We ran DFT-LDA on a two-dimensional crystal of W$_3$S$_4$Se$_2$ [Cm] (number of layers: 2) (remark: doubtful) and found that its ionization potential is 4.9 eV.
We ran DFT (PBEsol) on a neutral Nb antisite on the Ta site (NbTa) (site 4 of 5) in Ta$_5$NbN$_6$ [Pm] (24-atom host supercell, chemical potentials taken from the elemental phases) and found that its formation energy is 0.0 eV.
When a two-dimensional crystal of SnPS$_3$ [R$\bar{3}$] (number of layers: 2) is calculated with rev-vdW-DF2, the CBM depth below vacuum is 4.3 eV.
We ran DFT (PBEsol) on an In$_3$PAsSb(11$\bar{2}$0) slab [P3m1] (4.4 Å thick layer) and found that its ionization potential is 5.1 eV.
We ran DFT (PBEsol) on a substitutional Te impurity at the As site (TeAs) (next to 1 B) in Al$_2$BAs$_3$ [P3m1] (1 out of 12) and found that its unit-cell edge length a is 3.833 Å, its cell parameter along the c axis is 9.551 Å, its mean separation between the doped site and its nearest neighbour (NN) is 2.295 Å and its volume change per atom is 2.123 %.
When the (11-20) surface of RuCoNi [P3m1] (3.8 Å film) is calculated with vdW-DF-cx, the workfunction is 4.1 eV.
We ran DFT-LDA on a substitutional In impurity at the Sn site (InSn) in tetragonal tin(II) fluoride (1 out of 8) and found that its total magnetization of the cell is 1 μ_B and its largest single-site spin moment (m$_{max}$) is 0.761 μ_B.
When a (010)-oriented slab of titanium digermanide (ca. 11 Å thick) is calculated with DFT-LDA, the N(E) within ~0.2 eV of E$_F$ is 0.536 states/eV per atom.